First-principles data

SrCuGa6 (P4/mmm) by AM05 -> density of states within about 0.4 eV of the Fermi level 0.238 states/eV per atom
L12 Ni3Sn (Pm-3m) by AM05 -> density of states within about 0.4 eV of the Fermi level 0.852 states/eV per atom
CaPdAlSi2 (I-4m2) by TM -> density of states within about 0.4 eV of the Fermi level 0.215 states/eV per atom
TaNbN (Cm), S substituting for N (site 2 of 2), 16.7% S by DFT-PBEsol -> density of states within about 0.4 eV of the Fermi level 0.490 states/eV per atom
YNi3Si3 (I4/mmm), Cu substituting for Ni (5-fold site), 1 in 12 by DFT-r2SCAN -> density of states within about 0.4 eV of the Fermi level 0.349 states/eV per atom
V4Cr2Mn3 (P-3m1), neutral V vacancy (next to 3 Cr, 7 Mn and 4 V), 36-atom cell by DFT-HSE06 -> density of states within about 0.4 eV of the Fermi level 0.468 states/eV per atom
CaCo4Sn6 (I-42m) by r2SCAN+rVV10 -> density of states within about 0.4 eV of the Fermi level 0.437 states/eV per atom
FeCoNi (Imm2) by DFT-PBEsol -> density of states within about 0.4 eV of the Fermi level 1.181 states/eV per atom, spin polarisation near the Fermi level -47.84 %, largest spin moment on one atom 2.523 μB
Ti2Ir2In (P4/mbm), neutral antisite In on the Ti sublattice, 30-atom cell by r2SCAN+SOC -> density of states within about 0.4 eV of the Fermi level 0.553 states/eV per atom
Nb2Se (P4/nmm) by GFN1-xTB (tight binding) (remark: doubtful: it relaxed to a cell whose proportions differ from the given one's by over 8%) -> density of states within about 0.4 eV of the Fermi level 1.617 states/eV per atom
Sr5Ag2In (Fmmm), Na substituting for Sr (9-fold site), 1 in 20 by DFT-PBEsol -> density of states within about 0.4 eV of the Fermi level 0.745 states/eV per atom
Sc4Rh2AuCu (R-3m), Co substituting for Cu, 1 in 4 by DFT-PBEsol -> density of states within about 0.4 eV of the Fermi level 0.630 states/eV per atom
InGa3N2Sb2 (C2), Sn substituting for Sb, 25% Sn by DFT (LDA) -> density of states within about 0.4 eV of the Fermi level 0.239 states/eV per atom
Ti2Ag (I4/mmm), Y substituting for Ag, 1 in 9 by DFT-r2SCAN -> density of states within about 0.4 eV of the Fermi level 0.863 states/eV per atom
ZrPd14Bi (P4/mmm), neutral Pd-site vacancy (site 4 of 5), 32-atom cell by r2SCAN+D3(BJ)+SOC -> density of states within about 0.4 eV of the Fermi level 0.921 states/eV per atom
MgRu6As4 (P-6m2), neutral Mg-on-Ru antisite (4-fold site), 33-atom cell by HISS -> density of states within about 0.4 eV of the Fermi level 0.324 states/eV per atom
Th3P4-type La3Te4, Br substituting for Te, 1 in 16 by DFT-r2SCAN -> density of states within about 0.4 eV of the Fermi level 0.746 states/eV per atom
D022 NbPd3 (I4/mmm), Al substituting for Nb, 1 in 9 by DFT-PBEsol -> density of states within about 0.4 eV of the Fermi level 0.484 states/eV per atom
Ti2TaNbC4 (P4mm), Sc substituting for Ti (site 1 of 2), 1 in 8 by r2SCAN-L -> density of states within about 0.4 eV of the Fermi level 0.269 states/eV per atom
CaRu2Zn2B (P4/mmm), Au substituting for Ru, 1 in 8 by HSEsol -> density of states within about 0.4 eV of the Fermi level 0.281 states/eV per atom
CuGeAsS (R3m) by r2SCAN+SOC -> density of states within about 0.4 eV of the Fermi level 0.092 states/eV per atom
Rh3Cu (I4/mmm), neutral Cu-site vacancy, 32-atom cell by vdW-DF3-opt1 -> density of states within about 0.4 eV of the Fermi level 1.244 states/eV per atom
Ta3WS7Se (Cm), N substituting for S (site 6 of 7), 1 in 21 by rev-vdW-DF2 -> density of states within about 0.4 eV of the Fermi level 0.463 states/eV per atom
enargite-type Cu3SbS4, W substituting for Sb, 1 in 4 by r2SCAN+SOC -> density of states within about 0.4 eV of the Fermi level 0.282 states/eV per atom